Q: What does r2SCAN give for orthorhombic Cu1 La2 S5 Y1 [Pnma, no. 62]?
A: The elastic stiffness C11 is 122 GPa, the elastic stiffness C12 is 52.1 GPa, the elastic stiffness C13 is 54.6 GPa, the elastic stiffness C22 is 163 GPa, the elastic stiffness C23 is 57.3 GPa and the elastic stiffness C33 is 125 GPa.

Q: What does r2SCAN give for γ-CuMoO4 [P-1]?
A: The elastic stiffness C11 is 233 GPa, the elastic stiffness C12 is 71.9 GPa, the elastic stiffness C13 is 103 GPa, the elastic stiffness C22 is 95.1 GPa, the elastic stiffness C23 is 75.6 GPa and the elastic stiffness C33 is 186 GPa.

Q: What does r²SCAN+U give for tetragonal F5 Fr2 Ni1 [P4/mmm, no. 123]?
A: The mean-field critical temperature is 239 K, the Curie-Weiss temperature θ_CW is -246 K, the energy span of the magnon dispersion is 122 meV and the highest magnon speed is 77 km s⁻¹.

Q: What does r²SCAN+U+rVV10 give for C3H7MnNO7 [P212121]?
A: The per-atom electron population of the occupied N(2p) states is 3.6, the DOS-weighted average of E − E_VBM over occupied N 2p states is -8.84 eV, the per-atom electron population of the occupied H(1s) states is 0.6, the DOS-weighted average of E − E_VBM over occupied H 1s states is -7.44 eV, the per-atom electron population of the occupied Mn(3d) states is 5.2 and the DOS-weighted average of E − E_VBM over occupied Mn 3d states is -2.04 eV.